Simulation summary

| formula | symmetry | case | functional | result |
|---|---|---|---|---|
| AuAgK2Rb2P2 | Pm | biaxial ε_∥ = +1.5%, (010) plane | DFT-HSE06 | longest Ag bond length in the first coordination shell 2.460 angstrom; out-of-plane strain ε_⊥ for the (010) orientation -1.237 % |
| PbAu2Ag | Cmc21 | biaxial ε_∥ = -1.5%, (100) plane | DFT-PBEsol | longest Ag bond length in the first coordination shell 3.441 angstrom; out-of-plane strain ε_⊥ for the (100) orientation 3.784 % |
| ordered Cs0.5Rb0.5Ag3Te2 | C2/m | -1.6% [001] uniaxial strain | DFT-HSE06 | longest Ag bond length in the first coordination shell 3.094 angstrom; average strain perpendicular to the loading direction 0.687 % |
| CuAgIr4 | Amm2 | - | DFT-r2SCAN | longest Ag bond length in the first coordination shell 2.794 angstrom |
| ordered AgCd0.5Zn1.5GaS4 | P1 | - | DFT-HSE06 | longest Ag bond length in the first coordination shell 2.578 angstrom |